Calculated properties

adlayer of NO on the Si-terminated (111) surface of NiSi2, A = 1.15 nm² by optB88-vdW//rev-vdW-DF2 (remark: not checked against measurements; the surface itself rearranges; at best metastable in rev-vdW-DF2) -> E_ads per adsorbate at 7.8 nm⁻² (average, negative = bound) -2.19 eV, E_ads per adsorbate at 8.7 nm⁻² (average, negative = bound) -2.18 eV
PF3/IrSi(011), Si-terminated (axes b < a < c), A = 1.57 nm² by rev-vdW-DF2 (remark: not checked against measurements; the surface itself rearranges; at best metastable in rev-vdW-DF2; a forced packing, past saturation; lies above a mixture of thinner and denser layers in rev-vdW-DF2) -> E_ads per adsorbate at 5.7 nm⁻² (average, negative = bound) -0.80 eV